Calculations on the band of the rock of NH2 bonded to Si (mixed with the antisymmetric Si-N stretch of NH bonded to two Si; 4 modes per cell) at the reacting site before the step N-H* + HfCl4 → N-HfCl3* + HCl on (0001) face of beta-Si3N4 carrying 6.0 NH2 sites and 6.0 NH sites per nm² (supercell cross-section 1.5 nm²) with GGA-PBEsol (remark: such values missed their lab check in r2SCAN+rVV10; less sure, as it couples to atoms that were held) yield an intensity-weighted band centre (harmonic) of 893 1/cm.
With r²SCAN, we obtain for an excess sulfur atom in a-MoN (in one cell, at the most stable site, with nearby atoms Mo 2.39, Mo 2.44, Mo 2.52, Mo 2.54, Mo 2.60, N 2.73, Mo 2.77, Mo 2.90 Å away) (remark: a most stable site has a host atom moved to another place, and a lower one may have been missed; a learned potential made the glass) a lowest of the three S vibrational frequencies with host atoms fixed of 212 1/cm, a rigid-host ν_vib(S) for the middle of the three modes of 327 1/cm and a S vibrational frequency (frozen host, highest of three modes) of 373 1/cm.
With r²SCAN, we obtain for Ti on B's site in cubic BAs (space group F-43m) (in its lowest form at each charge) (remark: not checked against measurements) a relaxation volume in charge state -1 with the Fermi level at the valence band maximum of 20.5 Å3, a relaxation volume in charge state -1 with the Fermi level at the conduction band minimum of 21.7 Å3, a dE_f/dε_∥ ((001) biaxial strain, tension positive, charge state -1, EF = E_VBM) of -278 meV/% and a formation energy change per unit tensile strain under [110] uniaxial stress, q = -1, EF at the valence band maximum of -137 meV/%.
Calculations on V(N(CH3)2)4 + SiH4 → V(N(CH3)2)3(SiH3) + HN(CH3)2 (silylation, gas phase) with ωB97X-D3(BJ) yield a reaction entropy ΔSr (298 K, 1 bar) of 55.6 J/(mol K) and a ZPE contribution to the enthalpy of reaction of 9.6 kJ mol⁻¹.
With TASK on r²SCAN geometries, we obtain for F-43m GaP containing 3.9×10²⁰ cm⁻³ of Si_Ga defects (1.56% of Ga sites) (periodic neutral impurities, r2SCAN lattice of the undoped host, spin-orbit coupling neglected) (remark: not checked against measurements) a L-valley offset from the conduction band edge in the undoped material of 0.232 eV, a L-valley energy relative to the conduction band edge (doped minus undoped) of 0.033 eV, a Γ-valley energy relative to the conduction band minimum in the undoped host of 0.797 eV and a doping shift ΔEΓ − ΔEc of the CB valley at Γ relative to the band edge of 0.085 eV.
With PBEsol ΔSCF on r²SCAN+rVV10 geometries, we obtain for a C atom (bonded to H and 2 C; one of 5 alike) of intact adsorbed aniline on (-111)-oriented monoclinic HfO2 with a hydroxylated surface holding 2.3 terminal OH, 2.3 bridged OH and 2.3 H2O per square nanometre (coverage 0.76 × 10¹⁴ cm⁻²) (remark: not checked against measurements) a core-electron binding-energy shift of C 1s relative to C bonded to H and 2 C in aniline vapour, averaged over 5 such atoms of -0.11 eV.
With rev-vdW-DF2, we obtain for CH3-precovered Ru(0001) (5.9 CH3 per nm²) with adsorbed CH2CH2OH (cell cross-section 1.02 nm^2) (remark: this method missed its lab check on clean surfaces) a formation energy relative to CH4(g), H2O(g) and H2(g) of 1.53 eV and a ΔΔE_ads vs. clean surface (positive = weaker binding) of 0.34 eV.
With r²SCAN, we obtain for an O atom (bonded to 1 In and 2 Ga; 2.94 Å from the defect) at an O vacancy holding one H (charge -1; as H on metal; the missing O was bonded to 1 In and 2 Ga; nearest metals Ga at 1.6 Å, In at 1.7 Å, Ga at 2.2 Å, Ga at 3.3 Å and In at 3.4 Å) in amorphous In-Ga oxide (In:Ga = 1:5) (remark: not checked against measurements; a learned potential made the glass; metals trap two of the electrons, and in HSE06 such forms are almost never as stable as charge +1; includes a lasting rearrangement of the glass; without the cell's charged background, about 0.2 eV higher per unit of positive charge; with the core hole its sign may differ) an O 1s binding energy shift in the initial-state approximation, relative to the O mean in the pristine film of 0.23 eV and a defect-induced initial-state shift in the O 1s binding energy of the same atom of -0.06 eV.